First-principles data

crystal	symmetry	case	method	remark	result
copper	Fm3̄m	F_Cu–F_Cu defect pair, separated by 2.53 Å, their lattice sites by 3.57 Å, 4 host atoms adjacent to both, 108-site supercell	r²SCAN	this method missed its lab check on indium's pairs in Cu and Ag	binding energy (positive for attraction) 0.419 eV
nickel monoaluminide	Pm3̄m	Ti–C complex, with Ti substituting for Al and C sitting off-center in the Ni vacancy,, CsCl structure, 108-atom host supercell, relaxed distance 1.96 Å, ideal site distance 2.48 Å, 3 common host neighbors, C with 1 Ni and 3 Al neighbors	RPBE on rescaled r²SCAN geometries	not checked against measurements; the lone C has another site of nearly the same energy; may include binding to the vacancy beside C	binding energy (positive for attraction) 0.832 eV
isolated Mg atom on substrate-free 1H-MoSe₂ single layer with a through-thickness Se divacancy, one Se atom missing from each face at the same lateral site	-	-	HSE06+rVV10 on r²SCAN+rVV10 geometries	the same calculation in r2SCAN+rVV10 missed its lab check	Eb at the lowest-energy site, relative to the free atom (positive = bound) 1.64 eV; relative energy of the permeation transition state (reference: isolated atom) 0.14 eV; energy of the lowest-energy site referenced to the adatom on the pristine sheet -1.25 eV; transition-state energy of through-layer migration, adatom on the pristine layer as reference 0.53 eV
Al	Fm-3m	Si-F pair (Si on Al's site and F off-centre on a vacant Al site), 108-site supercell, 3.34 Å apart, on lattice sites 4.88 Å apart, sharing 2 host neighbours, F beside 3 Al	RPBE on rescaled r²SCAN geometries	the same calculation in r2SCAN missed its lab check on indium's pairs in Cu and Ag; takes r2SCAN's k-mesh correction, which is too large for this functional; may include binding to the vacancy beside F	binding energy (positive for attraction) -0.002 eV
one lithium atom on a suspended hexagonal BN single layer with one nitrogen monovacancy	-	-	RPBE on r²SCAN+rVV10 geometries	the same calculation in r2SCAN+rVV10 missed its lab check	Eb at the lowest-energy site, relative to the free atom (positive = bound) 1.41 eV; relative energy of the permeation transition state (reference: isolated atom) 1.54 eV; energy of the lowest-energy site referenced to the adatom on the pristine sheet -1.47 eV; transition-state energy of through-layer migration, adatom on the pristine layer as reference 1.48 eV
one Pb atom on free-standing monolayer 1H-WS2 with one W vacancy	-	-	HSE06+rVV10 on r²SCAN+rVV10 geometries	the same calculation in r2SCAN+rVV10 missed its lab check	Eb at the lowest-energy site, relative to the free atom (positive = bound) 4.02 eV; relative energy of the permeation transition state (reference: isolated atom) -2.59 eV; energy of the lowest-energy site referenced to the adatom on the pristine sheet -3.08 eV; transition-state energy of through-layer migration, adatom on the pristine layer as reference -1.64 eV
lone Sn atom on free-standing graphene with a triangular tetravacancy (central C and its three neighbours missing) singly H-terminated at its 6 rim sites	-	-	rev-vdW-DF2 on r²SCAN+rVV10 geometries	the same calculation in r2SCAN+rVV10 missed its lab check	Eb at the lowest-energy site, relative to the free atom (positive = bound) 1.73 eV; relative energy of the permeation transition state (reference: isolated atom) -0.31 eV; energy of the lowest-energy site referenced to the adatom on the pristine sheet -1.26 eV; transition-state energy of through-layer migration, adatom on the pristine layer as reference 0.16 eV
single Ir atom on bicrystalline freestanding monolayer h-BN, 21.8° tilt boundary, 5-7 ring structure with N-N bonds	-	-	HSE06+rVV10 on r²SCAN+rVV10 geometries	the same calculation in r2SCAN+rVV10 missed its lab check	Eb at the lowest-energy site, relative to the free atom (positive = bound) 1.92 eV; energy of the lowest-energy site referenced to the adatom on the pristine sheet -1.03 eV
one silver atom on an unsupported, defect-free monolayer of GaSe	-	-	RPBE on r²SCAN+rVV10 geometries	the same calculation in r2SCAN+rVV10 missed its lab check	Eb at the lowest-energy site, relative to the free atom (positive = bound) 0.05 eV; relative energy of the permeation transition state (reference: isolated atom) 1.62 eV
one Ru atom on free-standing monolayer 1H-WSe2 with two Se vacancies, one in each face and as close as they can be	-	-	HSE06+rVV10 on r²SCAN+rVV10 geometries	the same calculation in r2SCAN+rVV10 missed its lab check	Eb at the lowest-energy site, relative to the free atom (positive = bound) 4.48 eV; relative energy of the permeation transition state (reference: isolated atom) -2.45 eV; energy of the lowest-energy site referenced to the adatom on the pristine sheet -2.53 eV; transition-state energy of through-layer migration, adatom on the pristine layer as reference -0.50 eV
molybdenum	Im3̄m	Al_Mo-O_i pair, 108-site cell, d_pair = 2.57 Å, 2 host neighbors in common, CN(O–Mo) = 5	r²SCAN	not checked against measurements; the interaction reaches far, so further shells and periodic images may matter	binding energy (positive for attraction) 0.224 eV
single Mn atom on freestanding graphene containing a 21.8° tilt grain boundary composed of 5-7 rings	-	-	r²SCAN+rVV10	this method missed its lab check	Eb at the lowest-energy site, relative to the free atom (positive = bound) 1.01 eV; relative energy of the permeation transition state (reference: isolated atom) 4.18 eV; energy at the most stable site relative to bulk Mn 2.45 eV; formation energy of the pass-through transition state, referenced to bulk Mn 7.63 eV; energy of the lowest-energy site referenced to the adatom on the pristine sheet -0.60 eV; transition-state energy of through-layer migration, adatom on the pristine layer as reference 4.59 eV
single tungsten adatom on suspended monolayer MoS₂ (1H polytype) without defects	-	-	rev-vdW-DF2 on r²SCAN+rVV10 geometries	the same calculation in r2SCAN+rVV10 missed its lab check; a lower state that displaces an atom of the sheet isn't counted	Eb at the lowest-energy site, relative to the free atom (positive = bound) 3.98 eV
single Al atom on free-standing graphene with a six-atom vacancy (one ring removed) whose 6 edge atoms are substituted by O	-	-	rev-vdW-DF2 on r²SCAN+rVV10 geometries	the same calculation in r2SCAN+rVV10 missed its lab check	Eb at the lowest-energy site, relative to the free atom (positive = bound) 1.13 eV; energy of the lowest-energy site referenced to the adatom on the pristine sheet 0.01 eV
Au adatom on free-standing 1L 1H-MoSe₂ with a MoSe6 nanopore (one Mo and all six Se bonded to it absent)	-	-	r²SCAN+rVV10	this method missed its lab check; the empty opening is metastable	Eb at the lowest-energy site, relative to the free atom (positive = bound) 5.33 eV; energy at the most stable site relative to bulk Au -1.51 eV; energy of the lowest-energy site referenced to the adatom on the pristine sheet -4.29 eV
Pd adatom on free-standing monovacancy graphene (one C atom missing)	-	-	r²SCAN+rVV10	this method missed its lab check	Eb at the lowest-energy site, relative to the free atom (positive = bound) 5.66 eV; relative energy of the permeation transition state (reference: isolated atom) -2.36 eV; energy at the most stable site relative to bulk Pd -1.22 eV; formation energy of the pass-through transition state, referenced to bulk Pd 2.08 eV; energy of the lowest-energy site referenced to the adatom on the pristine sheet -4.14 eV; transition-state energy of through-layer migration, adatom on the pristine layer as reference -0.85 eV